Calculated properties

reaction Al(CH3CH(CH2)CH3)3* → Al(CH3CH(CH2)CH3)2* + CH3CH(CH2)CH3* on Al-terminated RuAl(100) precovered with 1.2 dmbd per nm², 1.61 nm² cell, dmbd: 2,3-dimethylbutadiene by harmonic transition-state theory on RPBE//rev-vdW-DF2 (remark: may be too fast, as any rise to the separated fragments isn't counted; the reactant is unbound in this method, so this means little) => 200 °C forward rate constant, log10(k/s⁻¹) -8.3, 300 °C forward rate constant, log10(k/s⁻¹) -4.9, 400 °C forward rate constant, log10(k/s⁻¹) -2.6
the reaction Ru(Me-amd)2(CO)2* → Ru(Me-amd)2(CO)* + CO* on Ru(0001) precovered with 1.9 Me-amd per nm², 1.59 nm² cell, Me-amd: N,N'-dimethylacetamidinate by harmonic transition-state theory on r²SCAN+rVV10//rev-vdW-DF2 (remark: the same calculation in rev-vdW-DF2 missed its lab check on clean surfaces' barriers; no saddle, as the path falls straight to the products; may be too fast, as any rise to the separated fragments isn't counted) => 200 °C forward rate constant, log10(k/s⁻¹) 13.0, 300 °C forward rate constant, log10(k/s⁻¹) 13.0, 400 °C forward rate constant, log10(k/s⁻¹) 13.0, log₁₀ of the reaction probability per gas-surface collision at 300 °C, without blocking by the layer 0.0
the reaction CHCCHCHCO* → CHCHCCH* + CO* on Ir(100) by harmonic transition-state theory on RPBE//rev-vdW-DF2 => 200 °C forward rate constant, log10(k/s⁻¹) 9.9, 300 °C forward rate constant, log10(k/s⁻¹) 10.5, 400 °C forward rate constant, log10(k/s⁻¹) 10.9, log10 of the reverse rate constant in s⁻¹ at 300 °C, per site at unit coverages 0.7
the reaction Mo(PhEt)2* + O* → Mo(PhEt)* + cyclo[C(CH2CH3)(O)CHCHCHCHCH]* on Mo(321) precovered with 7.8 O per nm², 1.67 nm² cell, PhEt: ethylbenzene by harmonic transition-state theory on r²SCAN+rVV10//rev-vdW-DF2 (remark: the same calculation in rev-vdW-DF2 missed its lab check on clean surfaces' barriers; a pose with a barely broken bond is lower; an adsorbate's ring lies on the surface, and has nearly left its metal; an adsorbed state may be short-lived; the layer rearranges into a higher form than its reference, and a lower one may exist; the barrier may be far too high, as the path may not begin at the reactant's lowest pose; the path may rise further; the barrier may be too low, as DFT didn't follow the whole path; a lower path may have been missed; only an estimate, as no saddle converged; may be too fast, as any rise to the separated fragments isn't counted) => log10 of the forward reaction rate per site in s⁻¹ at unit coverages and 200 °C -38.9, log10 of the forward reaction rate per site in s⁻¹ at unit coverages and 300 °C -30.2, log10 of the forward reaction rate per site in s⁻¹ at unit coverages and 400 °C -24.1
reaction Co(cyclo[C(CHCH3)CHCHCHCH])(EtCp)* → Co(EtCp)* + cyclo[C(CHCH3)CHCHCHCH]* on Co/Si-terminated CoSi2(110) by harmonic transition-state theory on rev-vdW-DF2 (remark: this method missed its lab check on barriers) => 200 °C forward rate constant, log10(k/s⁻¹) 7.5, 300 °C forward rate constant, log10(k/s⁻¹) 8.6, 400 °C forward rate constant, log10(k/s⁻¹) 9.4, log10 of the reverse rate constant in s⁻¹ at 300 °C, per site at unit coverages -8.3
reaction AlCpCl2* → AlCl2* + (Cp)* on Al/Cu-terminated θ-CuAl2(101) by harmonic transition-state theory on r²SCAN+rVV10//rev-vdW-DF2 (remark: the same calculation in rev-vdW-DF2 missed its lab check on barriers) => 200 °C forward rate constant, log10(k/s⁻¹) 7.9, 300 °C forward rate constant, log10(k/s⁻¹) 8.7, 400 °C forward rate constant, log10(k/s⁻¹) 9.3, log10 of the reverse rate constant in s⁻¹ at 300 °C, per site at unit coverages 9.8, common logarithm of the reaction probability per molecule striking the surface from the gas at 300 °C 0.0
scission of surface-bound CHNH₂ into surface-bound NH₂ and CH on the Si/Ti termination of Ti₅Si₃(0001) by harmonic transition-state theory on r²SCAN+rVV10//rev-vdW-DF2 (remark: the same calculation in rev-vdW-DF2 missed its lab check on barriers; run without spin, with rev-vdW-DF2's change with spin added; the program warned about an electronic state) => 200 °C forward rate constant, log10(k/s⁻¹) 6.7, 300 °C forward rate constant, log10(k/s⁻¹) 8.0, 400 °C forward rate constant, log10(k/s⁻¹) 8.9, log10 of the reverse rate constant in s⁻¹ at 300 °C, per site at unit coverages -4.1
Pt(CH₂CHCH₂)₂* + H* → Pt(CH₂CHCH₂)* + CH₃CHCH₂* step on the (111) surface of Pt by harmonic transition-state theory on optB88-vdW//rev-vdW-DF2 (remark: the same calculation in rev-vdW-DF2 missed its lab check on barriers; the saddle is only one stage's, and another may be higher; DFT didn't follow the whole path) => log10 of the forward reaction rate per site in s⁻¹ at unit coverages and 200 °C 2.6, log10 of the forward reaction rate per site in s⁻¹ at unit coverages and 300 °C 4.6, log10 of the forward reaction rate per site in s⁻¹ at unit coverages and 400 °C 6.0, log10 of the reverse rate constant in s⁻¹ at 300 °C, per site at unit coverages 3.4
loss of one Cl atom from adsorbed RhCl₃ to the Rh(111) surface, leaving RhCl₂* and Cl*, at a boron precoverage of 23.8 atoms per nm², cell cross-section 1.01 nm^2 by harmonic transition-state theory on optB88-vdW//rev-vdW-DF2 (remark: the same calculation in rev-vdW-DF2 missed its lab check on clean surfaces' barriers; the surface itself rearranges; the layer rearranges into a lower form than its reference; an adsorbed state may be short-lived; it may split as it lands; the layer has a lower arrangement that the search missed; the saddle has no imaginary mode on a rigid slab; counts from the reactant's rearranged layer; the saddle is mainly another motion than the bond's breaking; may be too fast, as any rise to the separated fragments isn't counted) => 200 °C forward rate constant, log10(k/s⁻¹) 12.2, 300 °C forward rate constant, log10(k/s⁻¹) 12.3, 400 °C forward rate constant, log10(k/s⁻¹) 12.3
reaction HfH(cyclo[CCHCHCHCH])(Cp)* → HfH(cyclo[CCHCHCHCH])* + (Cp)* on Hf/N-terminated HfN(100) by harmonic transition-state theory on rev-vdW-DF2 (remark: this method missed its lab check on barriers) => 200 °C forward rate constant, log10(k/s⁻¹) 4.2, 300 °C forward rate constant, log10(k/s⁻¹) 5.8, 400 °C forward rate constant, log10(k/s⁻¹) 7.0, log10 of the reverse rate constant in s⁻¹ at 300 °C, per site at unit coverages 9.1
the reaction NiCp(NO)* → Ni(cyclo[CCHCHCHCH])(NO)* + H* on Ni/Si-terminated NiSi(111) precovered with 2.6 N(CH3)2 per nm², 1.16 nm² cell by harmonic transition-state theory on optB88-vdW//rev-vdW-DF2 (remark: the same calculation in rev-vdW-DF2 missed its lab check on clean surfaces' barriers; the layer rearranges into a higher form than its reference, and a lower one may exist; an adsorbed state may be short-lived; a lower path may have been missed; may be too fast, as any rise to the separated fragments isn't counted) => 200 °C forward rate constant, log10(k/s⁻¹) -3.0, 300 °C forward rate constant, log10(k/s⁻¹) -0.1, 400 °C forward rate constant, log10(k/s⁻¹) 1.9
surface reaction SiCl₂(ads) → SiCl(ads) + Cl(ads) on ScSi(010) with mixed Sc/Si termination (c < a < b) by harmonic transition-state theory on optB88-vdW//rev-vdW-DF2 (remark: the same calculation in rev-vdW-DF2 missed its lab check on barriers; the saddle is mainly another motion than the bond's breaking) => 200 °C forward rate constant, log10(k/s⁻¹) 12.4, 300 °C forward rate constant, log10(k/s⁻¹) 12.4, 400 °C forward rate constant, log10(k/s⁻¹) 12.4
dissociation of adsorbed Co(CO)₃(NO) into adsorbed Co(CO)₃ and NO on the Co/Si-terminated CoSi(100) surface bearing 2.6 N(CH₃)₂ per nm², cell cross-section 1.17 nm^2 by harmonic transition-state theory on r²SCAN+rVV10//rev-vdW-DF2 (remark: the same calculation in rev-vdW-DF2 missed its lab check on clean surfaces' barriers; a pose with a barely broken bond is lower; an adsorbed state may be short-lived; it may split as it lands; the layer rearranges into a higher form than its reference, and a lower one may exist; no saddle, as the path falls straight to the products; the slab's lower magnetic state isn't used; may be too fast, as any rise to the separated fragments isn't counted) => 200 °C forward rate constant, log10(k/s⁻¹) 13.0, 300 °C forward rate constant, log10(k/s⁻¹) 13.1, 400 °C forward rate constant, log10(k/s⁻¹) 13.1
the reaction SiH2Cl2* → SiH2Cl* + Cl* on Si-terminated TaSi2(10-12) precovered with 17.7 Ta per nm², 1.53 nm² cell by harmonic transition-state theory on RPBE//rev-vdW-DF2 (remark: the surface itself rearranges; an adsorbed state may be short-lived; it may split as it lands; the layer has a lower arrangement that the search missed; further bonds break past the saddle) => 200 °C forward rate constant, log10(k/s⁻¹) 12.6, 300 °C forward rate constant, log10(k/s⁻¹) 12.6, 400 °C forward rate constant, log10(k/s⁻¹) 12.6
CH₃I* dissociation to CH₃* and I* on Mo/Si-terminated t-MoSi₂(110) by harmonic transition-state theory on RPBE//rev-vdW-DF2 => 200 °C forward rate constant, log10(k/s⁻¹) 4.1, 300 °C forward rate constant, log10(k/s⁻¹) 5.6, 400 °C forward rate constant, log10(k/s⁻¹) 6.6, log10 of the reverse rate constant in s⁻¹ at 300 °C, per site at unit coverages -0.7, common logarithm of the reaction probability per molecule striking the surface from the gas at 300 °C -7.1
ring opening of adsorbed cyclo[C(CH₃)(NCH₃)N(CH₃)Si] to SiC(CH₃)(NCH₃)₂* on Co(0001) by harmonic transition-state theory on r²SCAN+rVV10//rev-vdW-DF2 (remark: the same calculation in rev-vdW-DF2 missed its lab check on barriers; an earlier saddle may be higher; only an estimate, as no saddle converged) => 200 °C forward rate constant, log10(k/s⁻¹) 7.2, 300 °C forward rate constant, log10(k/s⁻¹) 8.1, 400 °C forward rate constant, log10(k/s⁻¹) 8.8, log10 of the reverse rate constant in s⁻¹ at 300 °C 10.9
TiF₄* → TiF₃* + F* on Al-terminated Al₃Ti(110) with 15.0 F nm⁻² preadsorbed, cell cross-section 1.4 nm^2 by harmonic transition-state theory on r²SCAN+rVV10//rev-vdW-DF2 (remark: the same calculation in rev-vdW-DF2 missed its lab check on clean surfaces' barriers; the surface itself rearranges; an adsorbed state may be short-lived; the layer has a lower arrangement that the search missed; the layer rearranges into a higher form than its reference, and a lower one may exist; may include a further rebuilding of the surface; a lower path, on which other bonds change too, may exist; only an estimate, as no saddle converged; may be too fast, as any rise to the separated fragments isn't counted) => 200 °C forward rate constant, log10(k/s⁻¹) -15.9, 300 °C forward rate constant, log10(k/s⁻¹) -11.1, 400 °C forward rate constant, log10(k/s⁻¹) -7.7
the reaction SiIOCH(CH3)2* → CH3CH(CH3)O* + SiI* on Si-terminated C49-TiSi2(021) (axes a < c < b) by harmonic transition-state theory on RPBE//rev-vdW-DF2 => 200 °C forward rate constant, log10(k/s⁻¹) 6.3, 300 °C forward rate constant, log10(k/s⁻¹) 7.4, 400 °C forward rate constant, log10(k/s⁻¹) 8.1, log10 of the reverse rate constant in s⁻¹ at 300 °C, per site at unit coverages 3.2
surface decomposition of CH₃NCH₂* to CH₃NCH* + H* on the Al termination of NiAl(100) by harmonic transition-state theory on RPBE//rev-vdW-DF2 => 200 °C forward rate constant, log10(k/s⁻¹) 8.7, 300 °C forward rate constant, log10(k/s⁻¹) 9.6, 400 °C forward rate constant, log10(k/s⁻¹) 10.3, log10 of the reverse rate constant in s⁻¹ at 300 °C, per site at unit coverages 6.3, common logarithm of the reaction probability per molecule striking the surface from the gas at 300 °C 0.0
dissociation of C₂H₄* into CH₂CH* and H* on the Si-terminated HfSi(210) surface (lattice parameters b < c < a) by harmonic transition-state theory on optB88-vdW//rev-vdW-DF2 (remark: the same calculation in rev-vdW-DF2 missed its lab check on barriers) => 200 °C forward rate constant, log10(k/s⁻¹) 5.0, 300 °C forward rate constant, log10(k/s⁻¹) 6.1, 400 °C forward rate constant, log10(k/s⁻¹) 7.0, log10 of the reverse rate constant in s⁻¹ at 300 °C, per site at unit coverages 5.9, common logarithm of the reaction probability per molecule striking the surface from the gas at 300 °C -2.2
H elimination from adsorbed SiH₂I₂ to adsorbed SiHI₂ on Si-terminated PtSi(011) (lattice axes b < a < c) carrying 10.1 F/nm², cell cross-section 1.58 nm^2 by harmonic transition-state theory on RPBE//rev-vdW-DF2 (remark: the surface itself rearranges; the layer rearranges into a lower form than its reference; an adsorbed state may be short-lived; it may split as it lands; the layer has a lower arrangement that the search missed; counts from the reactant's rearranged layer; the top may be too high, as its layer is in a higher form than the reactant's; may include a further rebuilding of the surface; the reactant is unbound in this method, so this means little) => 200 °C forward rate constant, log10(k/s⁻¹) 0.4, 300 °C forward rate constant, log10(k/s⁻¹) 2.4, 400 °C forward rate constant, log10(k/s⁻¹) 3.7
Al(C₂H₅)₂* → Al(C₂H₅)* + C₂H₅* on Al-terminated Ni₂Al₃(101̄1) by harmonic transition-state theory on rev-vdW-DF2 (remark: this method missed its lab check on barriers; the saddle has no imaginary mode on a rigid slab) => 200 °C forward rate constant, log10(k/s⁻¹) 12.1, 300 °C forward rate constant, log10(k/s⁻¹) 12.2, 400 °C forward rate constant, log10(k/s⁻¹) 12.2, log10 of the reverse rate constant in s⁻¹ at 300 °C, per site at unit coverages 6.4
reaction ZrCp2Cl2* + H* → ZrCp2Cl* + HCl* on Al-terminated D023-ZrAl3(110) by harmonic transition-state theory on RPBE//rev-vdW-DF2 (remark: the path's real top is probably higher; only an estimate, as no saddle converged) => log10 of the forward reaction rate per site in s⁻¹ at unit coverages and 200 °C -5.6, log10 of the forward reaction rate per site in s⁻¹ at unit coverages and 300 °C -2.3, log10 of the forward reaction rate per site in s⁻¹ at unit coverages and 400 °C 0.1, log10 of the reverse rate constant in s⁻¹ at 300 °C, per site at unit coverages 8.2
reaction HCl* → Cl* + H* on Al/Rh-terminated RhAl(110) precovered with 7.9 P per nm², cell cross-section 1.01 nm^2 by harmonic transition-state theory on optB88-vdW//rev-vdW-DF2 (remark: the same calculation in rev-vdW-DF2 missed its lab check on clean surfaces' barriers; the layer has a lower arrangement that the search missed; the surface itself rearranges; the search may have missed a lower arrangement of the layer) => 200 °C forward rate constant, log10(k/s⁻¹) 12.0, 300 °C forward rate constant, log10(k/s⁻¹) 11.9, 400 °C forward rate constant, log10(k/s⁻¹) 11.9, common logarithm of the reaction probability per molecule striking the surface from the gas at 300 °C 0.0